Calculated properties

TiSi (Pnma, #62) by r²SCAN => mean net atomic charge of Ti from Bader (QTAIM) analysis 1.23 e, mean net atomic charge of Si from Bader (QTAIM) analysis -1.23 e